Calculated properties

| compound | case | theory | remark | result |
|---|---|---|---|---|
| bulk InP (F-43m) in which 1.56% of the phosphorus sites are occupied by antimony (impurity density 3.1×10²⁰ cm⁻³) | periodically repeated neutral impurity, at the pure host's r2SCAN+rVV10 lattice constants, SOC not included | r²SCAN | not checked against measurements | number of mobile carriers per dopant in the bands of the host 0.00 |
| MgZnO2, Pmc2₁ phase, with 12.5% of Mg replaced by Ge (2.6 × 10^21 cm^-3) | ordered alloy supercell, periodic charge-neutral doping, pristine r2SCAN lattice constants, SOC not included | HSE06 on r2SCAN geometries | not checked against measurements; the host is distorted throughout the cell; one dopant per cell can't show mixed charge states | number of mobile carriers per dopant in the bands of the host 0.00 |
| GaN:Al (P6_3mc, N_Al = 6.1×10²⁰ cm⁻³, substitutional on 1.39% of the Ga sublattice) | periodic dopants in charge state q = 0, undoped lattice parameters from r2SCAN, w/o SOC | LAK on r2SCAN geometries | not checked against measurements | number of mobile carriers per dopant in the bands of the host 0.00 |
| diamond-cubic Si (Fd-3m) with 3.12% of its atoms replaced by O (1.5×10²¹ cm⁻³) | host at its undoped r2SCAN lattice constants, regularly spaced neutral dopants with local mm2 symmetry, without spin-orbit effects | LAK on r2SCAN geometries | not checked against measurements; the host is distorted throughout the cell; one dopant per cell can't show mixed charge states | number of mobile carriers per dopant in the bands of the host 0.00 |
| β-Ga2O3 (C2/m) with 4.17% Se occupancy of the Ga sublattice (N_Se = 1.6×10²¹ cm⁻³) | periodic neutral impurity centers of C1h symmetry, 4 O in the first coordination shell, pristine r2SCAN lattice vectors, non-SOC calculation | LAK on r2SCAN geometries | not checked against measurements; another form is close in energy, and other methods may prefer it; one dopant per cell can't show mixed charge states | number of mobile carriers per dopant in the bands of the host 0.00 |
| 3C-SiC (F-43m) containing 3.0×10²¹ cm⁻³ of substitutional Ti_C (6.25% of the C sublattice) | periodic impurity array (q = 0), undoped r2SCAN latt. params., site sym. 3m, w/o SOC | HSE06 on r2SCAN geometries | not checked against measurements | number of mobile carriers per dopant in the bands of the host 0.00; calculated band gap Eg of the undoped host 2.223 eV; calculated occupied–unoccupied gap of the doped cell on the sampled k-grid 0.550 eV |
| 2H-WSe2 (P63/mmc) with 6.25% of the Se atoms replaced by Te (2.0×10²¹ cm⁻³) | bulk layered structure, periodically repeated neutral impurities, r2SCAN+rVV10 lattice of the pure host, spin-orbit coupling not included | LAK on r2SCAN+rVV10 geometries | not checked against measurements | number of mobile carriers per dopant in the bands of the host 0.00 |
| silicon-doped cubic SrTiO3 (space group Pm-3m), 12.5% Ti-site substitution, 2.1×10²¹ cm⁻³ | periodic dopants in charge state q = 0, undoped lattice parameters from r2SCAN, w/o SOC | LAK on r2SCAN geometries | not checked against measurements | number of mobile carriers per dopant in the bands of the host 0.00 |
| lead-doped Si3Ge (P-4m2) containing 3.8×10²⁰ cm⁻³ of substitutional Pb_Si (1.04% of that sublattice) | ordered alloy, neutral dopant supercell, mm2 site bonded to 2 Si and 2 Ge, cell not relaxed after doping (undoped r2SCAN lattice), no spin-orbit | HSE06 on r2SCAN geometries | not checked against measurements; another form is close in energy, and other methods may prefer it | number of mobile carriers per dopant in the bands of the host 0.00; calculated occupied–unoccupied gap of the doped cell on the sampled k-grid 0.858 eV |
| InGaZnO4 (R3m) with Te on 11.1% of the Ga sites (1.4×10²¹ cm⁻³) | crystal with Ga and Zn in separate layers, periodic array of neutral dopants, at the undoped r2SCAN lattice, site symmetry m, no spin-orbit coupling | LAK on r2SCAN geometries | not checked against measurements; another form is close in energy, and other methods may prefer it; one dopant per cell can't show mixed charge states | number of mobile carriers per dopant in the bands of the host 0.00 |
| rutile GeO2:Ti (P42/mnm) with Ti_Ge on 4.17% of Ge sites, 1.5×10²¹ cm⁻³ | periodic dopants in charge state q = 0, undoped lattice parameters from r2SCAN, w/o SOC | TASK on r2SCAN geometries | not checked against measurements | number of mobile carriers per dopant in the bands of the host 0.00 |
| bulk InSb (F-43m) in which 1.56% of the antimony sites are occupied by bismuth (impurity density 2.3×10²⁰ cm⁻³) | periodically repeated neutral impurity, at the pure host's r2SCAN+rVV10 lattice constants, SOC not included | TASK on r2SCAN geometries | not checked against measurements | number of mobile carriers per dopant in the bands of the host 0.00 |